| Compound | Case | Theory | Remark | e²qQ/h for ⁶⁹Ga [MHz] | Atomic spin population (Voronoi partitioning) [electrons] |
|---|---|---|---|---|---|
| wurtzite GaN | (Sn_Ga + Vac_Ga) complex, charge +1, spin 3/2, about Cs symmetry, nucleus: Ga with 4 N at 1.92 to 1.95 Å, 3.91 Å from the atom with the most spin, mean of 2 alike | r2SCAN on HSE06 geometries | the ground state is unsure | -13.7 | -0.006 |